Simulation summary

formula & case & functional & remark & result \\
\hline
gas-phase reaction GeMe3Br → GeMe3 + Br & - & r²SCAN-D4//PBE0-D3(BJ) & - & bond dissociation enthalpy at 298 K 372.2 kJ/mol \\
gas-phase reaction Si(NMe2)3(OtBu) → Si(NMe2)2(OtBu) + NMe2 & - & r²SCAN-D4//PBE0-D3(BJ) & not checked against measurements & bond dissociation enthalpy at 298 K 375.5 kJ/mol \\
gas-phase reaction GaH2(OiPr) → GaH2 + OiPr & - & ωB97M(2)//PBE0-D3(BJ) & not checked against measurements & bond dissociation enthalpy at 298 K 408.0 kJ/mol \\
gas-phase reaction Ta(CH2Ph)Cl4 → TaCl4 + CH2Ph & - & CCSD(T)//PBE0-D3(BJ) & - & bond dissociation enthalpy at 298 K 197.5 kJ/mol \\
gas-phase reaction InCl2(OtBu) → InCl(OtBu) + Cl & - & r²SCAN-D4//PBE0-D3(BJ) & not checked against measurements & bond dissociation enthalpy at 298 K 355.1 kJ/mol \\
gas-phase reaction MoCl4(OH) → MoCl3(OH) + Cl & - & r²SCAN-D4//PBE0-D3(BJ) & - & bond dissociation enthalpy at 298 K 242.6 kJ/mol \\
gas-phase reaction Ga(mmp)3 → Ga(mmp)2 + mmp & mmp: 1-methoxy-2-methyl-2-propoxo & ωB97M-V//PBE0-D3(BJ) & not checked against measurements & bond dissociation enthalpy at 298 K 406.7 kJ/mol; Gibbs energy change on reaction at 298 K and 1 bar 340 kJ/mol; Gibbs energy change on reaction at 500 K and 1 bar 292 kJ/mol; Gibbs energy change on reaction at 700 K and 1 bar 245 kJ/mol \\
gas-phase reaction CaMe2 → CaMe + Me & - & r²SCAN-D4//PBE0-D3(BJ) & not checked against measurements & bond dissociation enthalpy at 298 K 191.7 kJ/mol \\
the gas-phase reaction GaH3(OH2) → GaH3 + H2O & - & r²SCAN-D4//PBE0-D3(BJ) & this method missed its lab check & bond dissociation enthalpy at 298 K 53.3 kJ/mol \\
the gas-phase reaction GaCl(NMe2)2 → GaCl(NMe2) + NMe2 & - & CCSD(T)//PBE0-D3(BJ) & not checked against measurements & bond dissociation enthalpy at 298 K 316.1 kJ/mol \\
gas-phase reaction Sc(allyl)3 → Sc(allyl)2 + allyl & - & ωB97M-V//PBE0-D3(BJ) & not checked against measurements & bond dissociation enthalpy at 298 K 290.0 kJ/mol; Gibbs energy change on reaction at 298 K and 1 bar 237 kJ/mol; Gibbs energy change on reaction at 500 K and 1 bar 200 kJ/mol; Gibbs energy change on reaction at 700 K and 1 bar 164 kJ/mol \\
the gas-phase reaction Sr(iPr-amd)2 → Sr(iPr-amd) + iPr-amd & iPr-amd: N,N'-diisopropylacetamidinato & ωB97M-V//PBE0-D3(BJ) & not checked against measurements & bond dissociation enthalpy at 298 K 409.8 kJ/mol; Gibbs energy change on reaction at 298 K and 1 bar 348 kJ/mol; Gibbs energy change on reaction at 500 K and 1 bar 303 kJ/mol; Gibbs energy change on reaction at 700 K and 1 bar 259 kJ/mol \\